Simulation summary

crystal  space group  case  functional  remark  result
2H-MoS2  P6_3/mmc, hexagonal  complex formed by a N atom occupying a S lattice site and a Cl atom occupying a S lattice site (NS–ClS), 2H stacking, experimental cell dimensions, defect charge 0, trigonal C3v configuration  RPBE  -  average distance between the defect N atom and 3 neighboring Mo atoms 2.004 Å
ZnInGaO4  R3m  Na on In's site, ordered model, neutral, 1e20 defects/cm³, averaged over directions  r2SCAN + T-matrix and Boltzmann transport  this method missed its lab check; the real, disordered material conducts heat much less well  lattice thermal conductivity κL at 300 K in the mass-only approximation for defect scattering 22.3 W/m·K; lattice thermal conductivity at 300 K with defect scattering from force-constant changes only 15.6 W/m·K
formation of CoCl* and Cl* from CoCl2* on the Co/Si-terminated CoSi(100) slab at an initial coverage of 13.7 Si* per nm²  -  A = 1.17 nm²  optB88-vdW//rev-vdW-DF2  the same calculation in rev-vdW-DF2 missed its lab check on clean surfaces' barriers; the saddle has no imaginary mode on a rigid slab  apparent activation energy relative to the gas-phase reactant -3.56 eV; TS energy shift, covered minus clean surface, gas-referenced -0.34 eV
ZnF2 bulk  P42/mnm  etch reaction ZnF2(s) + 2 iPrOH(g) → Zn(OiPr)2(g) + 2 HF(g)  HSE06-D3(BJ)//r2SCAN+rVV10  only r2SCAN+rVV10 has a lab check's verdict  energy change of the overall reaction per etched atom 3.20 eV